When gaseous WOF2 (name: difluorooxotungsten) is calculated with binary-encounter-Bethe (BEB) theory on Hartree-Fock orbitals with an ωB97M-V threshold (remark: not checked against measurements; Hartree-Fock's electronic state may differ from DFT's), the k_iz (Maxwellian, T_e = 2 eV) is 1.6e-16 m³/s, the k_iz (Maxwellian, T_e = 3 eV) is 1.2e-15 m³/s, the k_iz (Maxwellian, T_e = 5 eV) is 7.2e-15 m³/s and the k_iz (Maxwellian, T_e = 10 eV) is 4e-14 m³/s.
We ran binary-encounter-Bethe (BEB) theory on Hartree-Fock orbitals with an ωB97M-V threshold on gaseous S(OH)(OEt) (name: ethoxo(hydroxo)sulfur) (remark: not checked against measurements) and found that its k_iz (Maxwellian, T_e = 2 eV) is 3e-16 m³/s, its k_iz (Maxwellian, T_e = 3 eV) is 2.2e-15 m³/s, its k_iz (Maxwellian, T_e = 5 eV) is 1.3e-14 m³/s and its k_iz (Maxwellian, T_e = 10 eV) is 7.2e-14 m³/s.
When gaseous Ru(CO)3 (name: tricarbonylruthenium) is calculated with binary-encounter-Bethe (BEB) theory on Hartree-Fock orbitals with an ωB97M-V threshold (remark: not checked against measurements; Hartree-Fock's electronic state may differ from DFT's), the k_iz (Maxwellian, T_e = 2 eV) is 5.5e-16 m³/s, the k_iz (Maxwellian, T_e = 3 eV) is 3.4e-15 m³/s, the k_iz (Maxwellian, T_e = 5 eV) is 1.8e-14 m³/s and the k_iz (Maxwellian, T_e = 10 eV) is 8.7e-14 m³/s.
When gaseous Ta(SiMe3)F4 (name: tetrafluoro(trimethylsilyl)tantalum) is calculated with binary-encounter-Bethe (BEB) theory on Hartree-Fock orbitals with an ωB97M-V threshold (remark: not checked against measurements; Hartree-Fock's electronic state may differ from DFT's), the k_iz (Maxwellian, T_e = 2 eV) is 2.4e-16 m³/s, the k_iz (Maxwellian, T_e = 3 eV) is 2.2e-15 m³/s, the k_iz (Maxwellian, T_e = 5 eV) is 1.6e-14 m³/s and the k_iz (Maxwellian, T_e = 10 eV) is 1e-13 m³/s.
We ran binary-encounter-Bethe (BEB) theory on Hartree-Fock orbitals with an ωB97M-V threshold on gaseous CHF2CHF (name: 1,2,2-trifluoroethyl radical) (remark: not checked against measurements) and found that its k_iz (Maxwellian, T_e = 2 eV) is 5.4e-17 m³/s, its k_iz (Maxwellian, T_e = 3 eV) is 4.7e-16 m³/s, its k_iz (Maxwellian, T_e = 5 eV) is 3.7e-15 m³/s and its k_iz (Maxwellian, T_e = 10 eV) is 2.7e-14 m³/s.
When gaseous InBr3 (name: indium tribromide) is calculated with binary-encounter-Bethe (BEB) theory on Hartree-Fock orbitals with an ωB97M-V threshold (remark: not checked against measurements), the k_iz (Maxwellian, T_e = 2 eV) is 4.2e-16 m³/s, the k_iz (Maxwellian, T_e = 3 eV) is 3.7e-15 m³/s, the k_iz (Maxwellian, T_e = 5 eV) is 2.4e-14 m³/s and the k_iz (Maxwellian, T_e = 10 eV) is 1.2e-13 m³/s.
When gaseous SiF(OMe)2 (name: fluorodimethoxosilicon) is calculated with binary-encounter-Bethe (BEB) theory on Hartree-Fock orbitals with an ωB97M-V threshold (remark: not checked against measurements), the k_iz (Maxwellian, T_e = 2 eV) is 2.3e-16 m³/s, the k_iz (Maxwellian, T_e = 3 eV) is 1.6e-15 m³/s, the k_iz (Maxwellian, T_e = 5 eV) is 1.1e-14 m³/s and the k_iz (Maxwellian, T_e = 10 eV) is 6.4e-14 m³/s.
We ran binary-encounter-Bethe (BEB) theory on Hartree-Fock orbitals with an ωB97M-V threshold on gaseous WCl3Br (name: bromotrichlorotungsten) (remark: not checked against measurements; Hartree-Fock's electronic state may differ from DFT's) and found that its k_iz (Maxwellian, T_e = 2 eV) is 4.5e-16 m³/s, its k_iz (Maxwellian, T_e = 3 eV) is 3.4e-15 m³/s, its k_iz (Maxwellian, T_e = 5 eV) is 2.3e-14 m³/s and its k_iz (Maxwellian, T_e = 10 eV) is 1.2e-13 m³/s.
When gaseous VH3 (name: vanadium trihydride) is calculated with binary-encounter-Bethe (BEB) theory on Hartree-Fock orbitals with an ωB97M-V threshold (remark: not checked against measurements; its ionization threshold is unsure; Hartree-Fock's electronic state may differ from DFT's), the k_iz (Maxwellian, T_e = 2 eV) is 2.5e-16 m³/s, the k_iz (Maxwellian, T_e = 3 eV) is 1.9e-15 m³/s, the k_iz (Maxwellian, T_e = 5 eV) is 1.1e-14 m³/s and the k_iz (Maxwellian, T_e = 10 eV) is 4.8e-14 m³/s.
When gaseous ZrCl(NMe2)2 (name: chlorobis(dimethylamido)zirconium) is calculated with binary-encounter-Bethe (BEB) theory on Hartree-Fock orbitals with an ωB97M-V threshold (remark: not checked against measurements; Hartree-Fock's electronic state may differ from DFT's), the k_iz (Maxwellian, T_e = 2 eV) is 1.5e-15 m³/s, the k_iz (Maxwellian, T_e = 3 eV) is 7.3e-15 m³/s, the k_iz (Maxwellian, T_e = 5 eV) is 3.7e-14 m³/s and the k_iz (Maxwellian, T_e = 10 eV) is 1.7e-13 m³/s.
We ran binary-encounter-Bethe (BEB) theory on Hartree-Fock orbitals with an ωB97M-V threshold on gaseous RuCl(NH2) (name: amidochlororuthenium) (remark: not checked against measurements; its ionization threshold is unsure; Hartree-Fock's electronic state may differ from DFT's) and found that its k_iz (Maxwellian, T_e = 2 eV) is 3.7e-16 m³/s, its k_iz (Maxwellian, T_e = 3 eV) is 2.7e-15 m³/s, its k_iz (Maxwellian, T_e = 5 eV) is 1.6e-14 m³/s and its k_iz (Maxwellian, T_e = 10 eV) is 8e-14 m³/s.
We ran binary-encounter-Bethe (BEB) theory on Hartree-Fock orbitals with an ωB97M-V threshold on gaseous ClF2 (name: chlorine difluoride) (remark: not checked against measurements) and found that its k_iz (Maxwellian, T_e = 2 eV) is 1.7e-17 m³/s, its k_iz (Maxwellian, T_e = 3 eV) is 2.4e-16 m³/s, its k_iz (Maxwellian, T_e = 5 eV) is 2.6e-15 m³/s and its k_iz (Maxwellian, T_e = 10 eV) is 2e-14 m³/s.
We ran binary-encounter-Bethe (BEB) theory on Hartree-Fock orbitals with an ωB97M-V threshold on gaseous GeBrI (name: bromoiodogermylene) (remark: not checked against measurements) and found that its k_iz (Maxwellian, T_e = 2 eV) is 6.4e-16 m³/s, its k_iz (Maxwellian, T_e = 3 eV) is 4.7e-15 m³/s, its k_iz (Maxwellian, T_e = 5 eV) is 2.7e-14 m³/s and its k_iz (Maxwellian, T_e = 10 eV) is 1.2e-13 m³/s.
When gaseous TiCl2(NMe2)2 (name: dichlorobis(dimethylamido)titanium) is calculated with binary-encounter-Bethe (BEB) theory on Hartree-Fock orbitals with an ωB97M-V threshold (remark: not checked against measurements; Hartree-Fock's electronic state may differ from DFT's), the k_iz (Maxwellian, T_e = 2 eV) is 5.2e-16 m³/s, the k_iz (Maxwellian, T_e = 3 eV) is 4.2e-15 m³/s, the k_iz (Maxwellian, T_e = 5 eV) is 2.9e-14 m³/s and the k_iz (Maxwellian, T_e = 10 eV) is 1.6e-13 m³/s.
We ran binary-encounter-Bethe (BEB) theory on Hartree-Fock orbitals with an ωB97M-V threshold on gaseous WOF (name: fluorooxotungsten) (remark: not checked against measurements; Hartree-Fock's electronic state may differ from DFT's) and found that its k_iz (Maxwellian, T_e = 2 eV) is 1.5e-16 m³/s, its k_iz (Maxwellian, T_e = 3 eV) is 1.2e-15 m³/s, its k_iz (Maxwellian, T_e = 5 eV) is 7.8e-15 m³/s and its k_iz (Maxwellian, T_e = 10 eV) is 4.2e-14 m³/s.
We ran binary-encounter-Bethe (BEB) theory on Hartree-Fock orbitals with an ωB97M-V threshold on gaseous B(iPr)Cl2 (name: dichloro(isopropyl)borane) (remark: not checked against measurements) and found that its k_iz (Maxwellian, T_e = 2 eV) is 1.9e-16 m³/s, its k_iz (Maxwellian, T_e = 3 eV) is 2.1e-15 m³/s, its k_iz (Maxwellian, T_e = 5 eV) is 1.7e-14 m³/s and its k_iz (Maxwellian, T_e = 10 eV) is 9.8e-14 m³/s.
We ran binary-encounter-Bethe (BEB) theory on Hartree-Fock orbitals with an ωB97M-V threshold on gaseous ZnMe(Me-amd) (name: (N,N'-dimethylacetamidinato)(methyl)zinc) (remark: not checked against measurements) and found that its k_iz (Maxwellian, T_e = 2 eV) is 7.4e-16 m³/s, its k_iz (Maxwellian, T_e = 3 eV) is 4.6e-15 m³/s, its k_iz (Maxwellian, T_e = 5 eV) is 2.7e-14 m³/s and its k_iz (Maxwellian, T_e = 10 eV) is 1.3e-13 m³/s.
When gaseous SrCp (name: (cyclopentadienyl)strontium) is calculated with binary-encounter-Bethe (BEB) theory on Hartree-Fock orbitals with an ωB97M-V threshold (remark: not checked against measurements), the k_iz (Maxwellian, T_e = 2 eV) is 7.3e-15 m³/s, the k_iz (Maxwellian, T_e = 3 eV) is 2.3e-14 m³/s, the k_iz (Maxwellian, T_e = 5 eV) is 6.6e-14 m³/s and the k_iz (Maxwellian, T_e = 10 eV) is 1.9e-13 m³/s.
When gaseous Ta(SiCl3)Cl4 (name: tetrachloro(trichlorosilyl)tantalum) is calculated with binary-encounter-Bethe (BEB) theory on Hartree-Fock orbitals with an ωB97M-V threshold (remark: not checked against measurements; Hartree-Fock's electronic state may differ from DFT's), the k_iz (Maxwellian, T_e = 2 eV) is 3.8e-16 m³/s, the k_iz (Maxwellian, T_e = 3 eV) is 3.8e-15 m³/s, the k_iz (Maxwellian, T_e = 5 eV) is 3e-14 m³/s and the k_iz (Maxwellian, T_e = 10 eV) is 1.7e-13 m³/s.
When gaseous HfBr(NMe2)3 (name: bromotris(dimethylamido)hafnium) is calculated with binary-encounter-Bethe (BEB) theory on Hartree-Fock orbitals with an ωB97M-V threshold (remark: not checked against measurements; Hartree-Fock's electronic state may differ from DFT's), the k_iz (Maxwellian, T_e = 2 eV) is 1.4e-15 m³/s, the k_iz (Maxwellian, T_e = 3 eV) is 8.7e-15 m³/s, the k_iz (Maxwellian, T_e = 5 eV) is 4.8e-14 m³/s and the k_iz (Maxwellian, T_e = 10 eV) is 2.3e-13 m³/s.
When gaseous GaCl(NMe2) (name: chloro(dimethylamido)gallium) is calculated with binary-encounter-Bethe (BEB) theory on Hartree-Fock orbitals with an ωB97M-V threshold (remark: not checked against measurements), the k_iz (Maxwellian, T_e = 2 eV) is 4.1e-16 m³/s, the k_iz (Maxwellian, T_e = 3 eV) is 3e-15 m³/s, the k_iz (Maxwellian, T_e = 5 eV) is 1.9e-14 m³/s and the k_iz (Maxwellian, T_e = 10 eV) is 9.5e-14 m³/s.
We ran binary-encounter-Bethe (BEB) theory on Hartree-Fock orbitals with an ωB97M-V threshold on gaseous MgMe(OH) (name: hydroxo(methyl)magnesium) (remark: not checked against measurements) and found that its k_iz (Maxwellian, T_e = 2 eV) is 2.2e-16 m³/s, its k_iz (Maxwellian, T_e = 3 eV) is 1.8e-15 m³/s, its k_iz (Maxwellian, T_e = 5 eV) is 1.1e-14 m³/s and its k_iz (Maxwellian, T_e = 10 eV) is 5.6e-14 m³/s.
When gaseous Si(GeH3)Cl3 (name: trichloro(germyl)silane) is calculated with binary-encounter-Bethe (BEB) theory on Hartree-Fock orbitals with an ωB97M-V threshold (remark: not checked against measurements), the k_iz (Maxwellian, T_e = 2 eV) is 2.5e-16 m³/s, the k_iz (Maxwellian, T_e = 3 eV) is 2.5e-15 m³/s, the k_iz (Maxwellian, T_e = 5 eV) is 1.9e-14 m³/s and the k_iz (Maxwellian, T_e = 10 eV) is 1.1e-13 m³/s.
We ran binary-encounter-Bethe (BEB) theory on Hartree-Fock orbitals with an ωB97M-V threshold on gaseous RuCl(CO)3 (name: tricarbonylchlororuthenium) (remark: not checked against measurements; Hartree-Fock's electronic state may differ from DFT's) and found that its k_iz (Maxwellian, T_e = 2 eV) is 3.6e-16 m³/s, its k_iz (Maxwellian, T_e = 3 eV) is 2.8e-15 m³/s, its k_iz (Maxwellian, T_e = 5 eV) is 1.8e-14 m³/s and its k_iz (Maxwellian, T_e = 10 eV) is 9.6e-14 m³/s.